At the ωB97M-V/SMD//B3LYP-D4 level, intermediate IM2 in the attack of HF on In(OH)2(H2O)-PH2 (a molecular model of InP) leading to In–P cleavage in water (1 further explicit water, etchant at 1 mol/L, a path on which the metal first binds the new group; at this point: with the bond whole and a new group other than water on the metal) shows an In–P(leaving group) Wiberg bond index of 0.41, an intrinsic atomic orbital (IAO) charge on the In center of 1.50 e, an IAO atomic charge on the departing P atom of 0.18 e and a Wiberg bond index (WBI) for the new In-F bond of 0.40.

According to ωB97M-V/SMD//B3LYP-D4, the first reaction intermediate formed when HF breaks the In-P bond of In(OH)2(H2O)-PH2 (a model cluster for InP) in water (2 further explicit waters, etchant at 1 mol/L, a path on which the metal first binds the new group; at this point: with the bond whole and no new group other than water on the metal) has an In–P(leaving group) Wiberg bond index of 0.46, an intrinsic atomic orbital (IAO) charge on the In center of 1.48 e and an IAO atomic charge on the departing P atom of 0.20 e.